First-principles data

When MgTi₂Mo(110) [P4/mmm, no. 123] (6.8 Å thick film) is calculated with optPBE-vdW, the calculated band gap is 0.0 eV.
When Ru₂Co₅(10-11) [R-3m, no. 166] (11.0 Å thick film) is calculated with PBEsol, the surface energy is 2.7 J/m².
We ran CAM-B3LYP on In₃Ga₅P₂As₆ [C2, no. 5] and found that its calculated widest gap near the Fermi level is 3.240 eV and its calculated gap between filled and empty levels is 3.240 eV.
When the neutral N self-interstitial (Nᵢ) in HfTi₅V₂N₄ [Pm, no. 6] (36-atom supercell, referenced to the pure elements) is calculated with rev-vdW-DF2 (remark: doubtful: it includes the strain energy of another functional's geometry), the defect formation energy is -3.0 eV.